First-principles data

Calculations on the reaction Hf-O + H2S → Hf-SH + H-O of one molecule with one Hf-O bond in a-HfO₂ (at one 2.12 Å bond picked for a low transition state, with the attacked Hf bonded to 7 O, and the leaving O to 3 Hf at angles of 103° and 141° to the bond, with the molecule beside it, before it reacts) with r²SCAN+rVV10 (remark: a learned potential made the glass; other bonds change too) yield a Bader charge of the attacked Hf of 2.59 e, a Bader charge of the leaving O of -1.34 e, a Bader charge of the molecule's S of -0.38 e and a Bader charge of the transferred H of 0.19 e. With r²SCAN+rVV10, we obtain for the reaction Hf-O + HCl → Hf-Cl + H-O of one molecule with one Hf-O bond in a-Hf₂Si₂O₅N₂ (at one 2.02 Å bond picked for a low transition state, with the attacked Hf bonded to 3 O and 2 N, and the leaving O to 1 Si and 1 Hf at an angle of 104° to the bond, with the molecule beside it, before it reacts) (remark: a learned potential made the glass) a Bader charge of the attacked Hf of 2.53 e, a Bader charge of the leaving O of -1.49 e, a Bader charge of the molecule's Cl of -0.36 e and a Bader charge of the transferred H of 0.37 e.